Q: What does PET-MAD-S 1.6+D3(BJ) (machine-learned potential) give for Hf1 S4 Sn1 (I4̄)?
A: The bulk modulus is 16 GPa.

Q: What does MACE-MPA-0 (machine-learned potential) give for Cd2 Mg1 S4 Zn1 (Pm)?
A: The bulk modulus is 54 GPa.

Q: What does PET-OMAD-S (machine-learned potential) give for ZrNb3C2N2 (Pmmm)?
A: The bulk modulus is 261 GPa.

Q: What does PET-OMAD-S (machine-learned potential) give for Ag1 Al3 Ir1 Mo3 (P3m1)?
A: The bulk modulus is 162 GPa.

Task: estimate the rVV10 result for Se6 Sn1 Ti2 (R3̄).
Answer: bulk modulus 38 GPa

Q: What does PET-OMat-S (machine-learned potential) give for Ge1 Rh2 Sn3 (Fmm2)?
A: The bulk modulus is 112 GPa.

Task: estimate the PET-OMat-S (machine-learned potential) result for B5 In1 P6 (R3).
Answer: bulk modulus 127 GPa

Q: What does MACE-MPA-0 (machine-learned potential) give for Al3 Pt2 Ti1 W2 (P4mm)?
A: The bulk modulus is 186 GPa.

Q: What does SevenNet-0 (machine-learned potential) give for C1 Zr3 (Immm)?
A: The bulk modulus is 89 GPa.

Q: What does DFT (PBEsol) give for Fe3 Ni2 Ta1 (Fmm2)?
A: The bulk modulus is 207 GPa.

Task: estimate the EAM (force field) result for Ni1 Pd5 (Cmmm).
Answer: bulk modulus 189 GPa

Q: What does DFT (PBEsol) give for CsInO2 (R-3m)?
A: The bulk modulus is 93 GPa.

Task: estimate the DFT (PBEsol) result for Ca1 Pb1 S4 Sr2 (P2/m).
Answer: bulk modulus 57 GPa

Task: estimate the DFT (PBEsol) result for Ag3 Na1 S4 Ti1 (P4̄3m).
Answer: bulk modulus 41 GPa

Q: What does MACE-MPA-0 (machine-learned potential) give for Au1 Pd1 Pt1 Zr1 (Pmmm) (remark: doubtful: the cell is unstable against strain in DFT)?
A: The bulk modulus is 187 GPa.

Task: estimate the DFT (PBEsol) result for S2 Te5 Zn7 (R3m).
Answer: bulk modulus 55 GPa

Task: estimate the DFT (PBEsol) result for Ge5 S1 Se4 (C2/m).
Answer: bulk modulus 67 GPa

Q: What does DFT (PBEsol) give for Al1 In4 Sb5 (Imm2)?
A: The bulk modulus is 44 GPa.

Task: estimate the DFT (PBEsol) result for V6Al2C (Immm).
Answer: bulk modulus 195 GPa

Q: What does PET-OMat-S (machine-learned potential) give for Al3 Cu2 Y1 (P6/mmm)?
A: The bulk modulus is 94 GPa.

Q: What does MACE-MPA-0 (machine-learned potential) give for WNi2 (P6/mmm)?
A: The bulk modulus is 268 GPa.

Task: estimate the MACE-MPA-0 (machine-learned potential) result for Al3 Fe4 Ge1 (Im3̄m).
Answer: bulk modulus 165 GPa

Task: estimate the DFT (PBEsol) result for Ca1 La3 (P6̄m2).
Answer: bulk modulus 25 GPa

Task: estimate the MACE-MPA-0 (machine-learned potential) result for Cu1 Nb1 Ti1 W1 (Pmmm).
Answer: bulk modulus 176 GPa

Task: estimate the DFT (PBEsol) result for Cd3ZnSeTe3 (R3m).
Answer: bulk modulus 45 GPa

Task: estimate the SevenNet-l3i5 (machine-learned potential) result for Fe2Ni3Cu (P4/mmm).
Answer: bulk modulus 151 GPa

Task: estimate the DFT (PBEsol) result for La4O4TeS (Cmmm).
Answer: bulk modulus 75 GPa

Task: estimate the PET-OMAD-S (machine-learned potential) result for Cd2 S2 Te1 Zn1 (P3m1).
Answer: bulk modulus 53 GPa

Q: What does DFT (PBEsol) give for Co2 Fe1 Ge4 Mn1 Sc2 (C222) (remark: not the ground state)?
A: The bulk modulus is 144 GPa.

Q: What does r2SCAN meta-GGA give for Al2 As3 Ga1 In1 Sb1 (Cm)?
A: The bulk modulus is 71 GPa.

Task: estimate the SevenNet-0+D3(BJ) (machine-learned potential) result for Se3 Te2 Zn5 (Imm2).
Answer: bulk modulus 58 GPa

Task: estimate the r2SCAN meta-GGA result for Ga1 Ni1 Sn1 (F4̄3m).
Answer: bulk modulus 107 GPa